Ti3Cu4Ga2 in P-62m; HSE12s; V/N 14.4 A^3/atom
Ga1 Ge3 In1 Te6 in R3m; r2SCAN+rVV10 (remark: without LO-TO splitting); top zone-centre optical mode 198 1/cm
Au1 Cu1 Ga1 In1 Se1 Te3 in P1; GGA-PBEsol; crystallographic density D$_x$ 6.703 g/cm^3; nearest-neighbor distance averaged over all atoms 2.518 Å; unit-cell parameter a 6.096 Å; b-axis lattice constant 6.106 Å; cell length c 7.394 Å; avg. distance from Te to its 4 NNs 2.674 Å
SnBrI in C2/m, on the lattice of PbBrI; r2SCAN+rVV10; lowest zone-centre optic mode frequency (negative when imaginary) 15.41 1/cm